Crystal; Space group; Case; Theory; Mean electron mass [electron masses]; measured
ZnTe; F-43m; +1% biaxial strain in the (001) plane, other dimensions held; DFT-PBEsol; 0.08; unstrained ZnTe (F-43m): electron mass 0.124 m_e